r2SCAN on HSE06 geometries gives the O-Ge pair (O_i–Ge_Si) in β-silicon nitride [P6_3/m, no. 176] (charge -1, spin 1/2, about C1 symmetry) (remark: this charge is never the stable one) a spin population summed over all Ge atoms of 0.00 electrons, a spin population summed over all N atoms of 0.29 electrons, a spin population summed over all O atoms of 0.72 electrons and a spin population summed over all Si atoms of -0.01 electrons. PBEsol on HSE06 geometries gives a Ge vacancy in rutile germania (charge -1, spin 1/2, about Cs symmetry) (remark: the state is in doubt) a spin population summed over all Ge atoms of 0.00 electrons and a spin population summed over all O atoms of 1.00 electrons.